compound, symmetry, case, functional, remark, top optical phonon [cm-1]
Pb₃Zn₂SeTe₄, R3m, in the Hg₃Zn₂SeTe₄ lattice, r2SCAN, without LO-TO splitting, 206
RuPSe, P2₁/c, -, PBEsol, without LO-TO splitting, 392